According to PBEsol on HSE06 geometries, a Ti atom occupying a Hf lattice site next to an Al atom occupying a Hf lattice site in ordered Hf0.5Zr0.5O2 (No. 7) (polar orthorhombic phase, Hf and Zr in alternate (001) planes, charge -2, spin 1/2, about C1 symmetry, nucleus: Zr with 7 O at 2.05 to 2.24 Å, 3.39 Å from the atom with the most spin) (remark: hardly checked against measurements for such a metal; the isotropic part is numerically unsure by about 3 MHz; the isotropic part lacks core polarization) has a ⁹¹Zr isotropic hyperfine coupling constant of -11.0 MHz. At the hybrid DFT (HSE06) level, an O vacancy with added 2 H near the interface of HfO2/SiO2 on Si(001) (model 2) (0.0 Å below the upper SiO2/Si(001) interface (interface 1), in the Si) (remark: one site in one model; not checked against measurements) shows a binding energy (positive if bound) relative to 2 separate atoms of interstitial H 6.5 Å into the Si (Fermi level at the VBM of Si) of 1.95 eV, a binding energy (positive if bound) relative to 2 separate atoms of interstitial H 6.5 Å into the Si (Fermi level at mid-gap of Si) of 3.08 eV and a binding energy (positive if bound) relative to 2 separate atoms of interstitial H 6.5 Å into the Si (Fermi level at the CBM of Si) of 2.68 eV. According to r2SCAN+rVV10//rev-vdW-DF2, the elementary step OH* → H* + O* on the Si-terminated Mo3Si(110) surface bearing 17.7 pre-adsorbed O per nm² (simulation cell of 1.35 nm² in the surface plane) (remark: the same calculation in rev-vdW-DF2 missed its lab check on clean surfaces' barriers; the surface itself rearranges; the layer rearranges into a lower form than its reference; the layer has a lower arrangement that the search missed; the barrier may be too high, as the path starts above the reactants' lowest state; counts from the reactant's rearranged layer; the top may be too high, as its layer is in a higher form than the reactant's; may include a further rebuilding of the surface) has an activation energy from the adsorbed reactant of 2.90 eV. According to DFT-PBEsol, a single N adatom on the Rh(110) surface (remark: not checked against measurements) has an adatom adsorption energy, E_ads = E(slab+atom) − E(slab) − E(atom) of -5.877 eV.